We ran PBE+D3(BJ) on hexagonal SnReS2Te2 (space group P-6m2) and found that its net magnetization is 0.06 μ_B/atom.
When tetragonal Sr2RuSnO6 (space group I4/m) (+1.2% axial strain in the [100] direction) is calculated with DFT (PBE) (remark: not the ground state), the net magnetization is 0.20 μ_B/atom.
We ran r2SCAN meta-GGA on LiMnOF2 (space group C2/c) and found that its net magnetization is 0.80 μ_B/atom.
When Fe2Co3Ag3 (space group P4mm) (+1.2% uniaxial strain along [100]) is calculated with DFT (PBE), the net magnetization is 1.33 μ_B/atom.
When tetragonal Ti2Ta2Ru5Ni (space group P4mm) is calculated with DFT (PBEsol), the net magnetization is 0.06 μ_B/atom.
When orthorhombic CrVO4 (space group Cmcm) (uniaxial strain ∥ [001]: -1.5%, transverse dimensions constant) is calculated with HSE06 hybrid DFT, the net magnetization is 0.50 μ_B/atom.
When cubic PtFe (space group Pm-3m) is calculated with RPBE (remark: not the ground state), the net magnetization is 1.74 μ_B/atom. Measurements on PtFe (L1_0, P4/mmm) find a saturation moment per atom of 1.7 μB (approximate value, magnetometry).
We ran DFT (PBEsol) on orthorhombic Mg3CoF8 (space group Cmmm) ((100) biaxial strain, ε = -1%) and found that its net magnetization is 0.25 μ_B/atom.
We ran r2SCAN meta-GGA on orthorhombic Li2MnNiF7 (space group Imma) and found that its net magnetization is 0.55 μ_B/atom.
We ran DFT (PBEsol) on orthorhombic Ta3MoO8 (space group Immm) (under 20 GPa pressure) and found that its net magnetization is 0.10 μ_B/atom.
We ran LAK on rhombohedral CoMnO2 (space group R-3m) and found that its net magnetization is 0.50 μ_B/atom.
We ran r2SCAN meta-GGA on MnTiO3-II ((0001) biaxial strain, ε = -3%) and found that its net magnetization is 0.00 μ_B/atom.
When CoCu (space group P3m1) is calculated with DFT (PBE), the net magnetization is 0.79 μ_B/atom.
We ran DFT (PBEsol) on tetragonal Mn3Fe3Sn2N2 (space group P-4m2) ((100) biaxial strain, ε = +0.8%) and found that its net magnetization is 1.15 μ_B/atom.
We ran r2SCAN meta-GGA on triclinic Re2O4Cl5 (space group P1) ((001) biaxial strain, ε = +1.5%) and found that its net magnetization is 0.09 μ_B/atom.
We ran DFT (PBE) on VMn3O8 (space group Pmmm) and found that its net magnetization is 0.31 μ_B/atom.
We ran DFT (PBEsol) on NiIn2S4 (space group Fd-3m) (-0.75% uniaxial strain along [111]) and found that its net magnetization is 0.18 μ_B/atom.
We ran WC on tetragonal Co2As (space group P4/nmm) and found that its net magnetization is 0.25 μ_B/atom.
We ran LDA+U on triclinic Li2NiW2O8 (space group P-1) ((010) biaxial strain, ε = -1%) and found that its net magnetization is 0.15 μ_B/atom.
When rhombohedral NiFe (space group R-3m) is calculated with DFT-LDA, the net magnetization is 1.51 μ_B/atom. Experiment gives Fe0.5Ni0.5 (alloy, Fm-3m) a saturation moment per atom of 1.56 μB (single crystal, 300 K, disordered, volume magnetization).
We ran WC on VMnFe4 (space group P-6m2) (+1.5% biaxial strain in the (0001) plane) (remark: doubtful) and found that its net magnetization is 1.24 μ_B/atom.
When CoFePt3Ni3 (space group P-4m2) is calculated with DFT (PBE), the net magnetization is 1.05 μ_B/atom.
We ran r2SCAN meta-GGA on orthorhombic CdCoO2 (space group Pmc21) (ferromagnetic) and found that its net magnetization is 0.76 μ_B/atom.
We ran r2SCAN meta-GGA on orthorhombic HfVO4 (space group Pmc21) (+1% axial strain in the [001] direction) and found that its net magnetization is 0.17 μ_B/atom.
We ran DFT (PBE) on VO2 (space group I41/a) (on the lattice of NbO2) and found that its net magnetization is 0.33 μ_B/atom.
We ran DFT (PBE) on CoNiO2 (space group P2/m) (+2.4% biaxial strain in the (100) plane, other dimensions held) and found that its net magnetization is 0.00 μ_B/atom.
When Mn2FeCo (space group P4mm) (-1.5% biaxial strain in the (110) plane) is calculated with PW91, the net magnetization is 1.69 μ_B/atom.
When monoclinic FeCo2Pt (space group Cm) is calculated with r2SCAN meta-GGA, the net magnetization is 1.79 μ_B/atom.
We ran DFT (PBE) on trigonal Nd2O2Se (space group P-3m1) (under biaxial strain of +2% in the (0001) plane, other dimensions fixed) and found that its net magnetization is 1.20 μ_B/atom.
When tetragonal VTaNb2N4 (space group P4/mmm) is calculated with DFT (PBE), the net magnetization is 0.11 μ_B/atom.
We ran DFT (PBE) on a two-dimensional (2D) nanosheet of VSnS2Se2 and found that its net magnetization is 0.16 μ_B/atom.
We ran MS2 on L12 Pt3Mn and found that its net magnetization is 1.10 μ_B/atom. When Pt3Mn (Pm-3m) is measured, the saturation moment per atom is 1.03 μB (Cu3Au type, 77 K).